DFT results

When TiCr2 on β-Ga2O3(-201) is calculated with DFT-r2SCAN, the interface energy is -2.20 J/m2.